Simulation summary

Within PBEsol ΔSCF on r²SCAN+rVV10 geometries, a C atom (in C10H24N3W; bonded to 3 H and C; one of 6 alike) of reacted W(NtBu)2(NMe2)2 (split into C10H24N3W (on Mo) and C2H6N (on Mo)) on bare Mo(110) (coverage 0.65 per nm²) (remark: not checked against measurements; other products may be lower; the hole is probably overscreened in this small cell; a charge-transfer final state, so the main line may lie higher) is found to have a core-level C 1s binding-energy shift (relative to C bonded to 3 H and C in gaseous W(NtBu)2(NMe2)2, after adding the adsorbate-free surface's work function) of 0.21 eV.
Within DFT (r2SCAN), dissolved Ge in NbSi2 (P6222) (rich limits set by the pure elements or spontaneous vacancies, ignoring other compounds) (remark: this method missed its lab check) is found to have an equilibrium activation energy of diffusion by Si vacancies, from its most stable site (Nb-rich) of 2.28 eV and an equilibrium activation energy of diffusion by Si vacancies, from its most stable site (Si-rich) of 3.08 eV.
Within r²SCAN+rVV10, Pd ad-cluster of 4 atoms on a freestanding MoS₂ sheet one layer thick, lacking one in 16 of its top S atoms (unreacted with the surface) (remark: this method missed its lab check; the flat form isn't level) is found to have an energy of the heaped or upright form less the flat-lying form of 0.61 eV.
The C-N pair (interstitial C and interstitial N) in Rh (Fm-3m) (108-site supercell) was studied in DFT (r2SCAN), where its C-N distance (in the most stable configuration found) equals 4.67 Å.
Within ωB97X-D3(BJ), the transition state of the gas-phase ligand exchange NbF5 + GeH4 → NbHF4 + GeH3F (singlet path) is found to have a Nb-F distance (breaking bond) of 2.07 Å, a Nb-F Mayer bond order (breaking bond) of 0.44, a Ge-H distance (breaking bond) of 1.83 Å, a Ge-H Mayer bond order (breaking bond) of 0.33, a Nb-H distance (forming bond) of 1.86 Å and a Nb-H Mayer bond order (forming bond) of 0.61.
Within transition-state theory on r²SCAN+rVV10, an isolated Mo adatom on Ag(111) under 3% biaxial compressive strain (remark: not checked against measurements; only a scale, as the barrier is under 3 kT) is found to have a rate per path of hopping in the easiest direction (25 °C) of 4.5e+11 s⁻¹, a rate per path of hopping in the easiest direction (100 °C) of 5.4e+11 s⁻¹, a rate per path of hopping in the easiest direction (250 °C) of 6.6e+11 s⁻¹ and a rate per path of hopping in the easiest direction (400 °C) of 7.4e+11 s⁻¹.
Within r²SCAN on r²SCAN+rVV10 geometries, an O atom (bonded to C and Ti, and to Hf of the surface; one of 3 alike) of intact adsorbed Ti(OMe)4 on amorphous HfO2 with 6.7 OH per nm² (coverage 0.84 per nm²) (remark: one small patch, and a learned potential made the glass; a bond of the surface opens) is found to have a Bader charge of O (ground state) of -1.19 e, a Bader charge of O (with the core hole, counting its charge) of -0.72 e, an adsorbate's gain of Bader electrons with the core hole (which overstates the charge transfer) of 0.22 and a range of the initial-state O 1s shifts over the like atoms (highest less lowest) of 0.29 eV.
O on N's site with added H near the interface of Si3N4 on the polar faces of GaN (N-face GaN(0001̄)/Si₃N₄, interface no. 2, 6.0 Å on the GaN side) was studied in hybrid DFT (HSE06) (remark: one site in one model; shallow levels aren't counted), where its stable charge with the Fermi level at the VBM of GaN equals 2 e and its stable charge with the Fermi level at the CBM of GaN equals 0.00 e.
subsurface P interstitial at the Si-terminated (112) surface of tetragonal WSi₂ (1.2 × 10¹⁴ P atoms/cm², most stable position down to a depth of 2.15 Å) was studied in rev-vdW-DF2 (remark: this method missed its lab check on pure metals; a host atom moved far off its site; metastable, as a structure with a displaced host atom lies over 1 eV lower), where its absorption energy (P taken from gaseous PH3 minus 3/2 H2, negative if exothermic) equals 3.32 eV and its energy relative to P on the surface equals 4.41 eV.
Within hybrid DFT (HSE06), the Y_Hf-Hᵢ associate in hafnon (HfO₄Si) (charge +1, spin 1/2, about C1 symmetry, nucleus: Si with 4 O at 1.60 to 1.68 Å, 1.68 Å from the atom with the most spin) (remark: the isotropic part lacks core polarization) is found to have a principal ²⁹Si hyperfine value (smallest in size) of 20.3 MHz, a principal ²⁹Si hyperfine value (middle in size) of 22.0 MHz and a principal ²⁹Si hyperfine value (largest in size) of 23.1 MHz.
Within transition-state theory on HSE06-D3(BJ)//r²SCAN+rVV10, the etch step (*Si)SiF3 + Cl(g) → *Si• + SiClF3(g) (Cl• breaking the last Si-Si back bond; once the site has reacted with 2 F2) on Si(100)-(2×1), with one F on each dimer atom (1.18 nm² cell) (remark: this method missed its lab check on barriers; a barrierless path may exist; its electronic state is in doubt; semilocal DFT tends to lower or remove radicals' barriers; without the halogen atom's spin-orbit coupling) is found to have a log10 of the rate of crossing the barrier in s⁻¹ (from the gas at 1 Torr, per free site, 25 °C) of -0.3, a log10 of the rate of crossing the barrier in s⁻¹ (from the gas at 1 Torr, per free site, 250 °C) of 1.6 and a log10 of the rate of crossing the barrier in s⁻¹ (from the gas at 1 Torr, per free site, 600 °C) of 2.8.
Within PBEsol on HSE06 geometries, the Al_Ga-Ti_Ga associate in β-Ga₂O₃ (charge 0, spin 1/2, on the Ga site with 6 O at a mean 2.00 Å and the Ga site with 6 O at a mean 2.00 Å, about C1 symmetry, nucleus: Ga with 6 O at 1.93 to 2.08 Å, 3.08 Å from the atom with the most spin) is found to have a quadrupole coupling eQVzz/h of ⁶⁹Ga of 7.58 MHz and a net spin on the atom (in its Voronoi cell) of 0.015 electrons.
Within hybrid DFT (HSE06), the Mg_Al-Hᵢ associate in w-AlN (charge -1, spin 1/2, about Cs symmetry, nucleus: Al with 4 N at 1.84 to 1.91 Å, 3.9 Å from the atom with the most spin, mean of 2 alike) (remark: this charge is never the stable one) is found to have a quadrupole coupling eQVzz/h of ²⁷Al of -3.81 MHz, a field-gradient asymmetry η of 0.60, a net spin on the atom (in its Voronoi cell) of 0.015 electrons, a net s spin on the atom (in its PAW sphere) of 0.005 electrons, a net p spin on the atom (in its PAW sphere) of 0.008 electrons and a net d spin on the atom (in its PAW sphere) of 0.002 electrons.
oxygen interstitial close to the amorphous HfO₂/amorphous Al₂O₃ interface (0.9 Å into the amorphous HfO2 from interface 1, bonded to 1 Hf + 1 O at charge +2, bonded to 2 Al + 1 Hf at charge -2, Fermi level at the VBM of amorphous HfO2, against O2 molecules) was studied in hybrid DFT (HSE06) (remark: one site in one model; not converged with the cell's size; its depth differs with its charge; not checked against measurements), where its formation energy (charge -1) equals 3.08 eV and its formation energy (charge -2) equals 4.33 eV.
Within hybrid DFT (HSE06), Si on Hf's site near the interface of HfO2 on Si(001) (lower Si(001)/a-HfO₂ interface (interface 2), 6.2 Å into the a-HfO₂, site bonded to 6 O) (remark: one site in one model) is found to have a net spin moment (charge state 0) of 0.00 μB, a length of the Si atom's shortest bond, to O (charge state 0) of 1.633 Å and an intrinsic atomic orbital (IAO) charge of the Si atom (charge state 0) of 1.71 e.
An O atom (bonded to 3 Ga; 2.50 Å from the defect) at an O vacancy holding one H (charge -1; as H on metal; the missing O was bonded to 2 In and 1 Ga; nearest metals Ga at 1.6 Å, In at 1.9 Å, In at 2.4 Å, In at 3.1 Å and Ga at 3.1 Å) in amorphous In-Ga oxide (In:Ga = 2:1) was studied in DFT (r2SCAN) (remark: such values missed their lab check; a learned potential made the glass; metals trap two of the electrons, and in HSE06 such forms are almost never as stable as charge +1), where its quadrupole coupling C_Q of ¹⁷O equals 5.62 MHz and its field-gradient asymmetry η equals 0.65.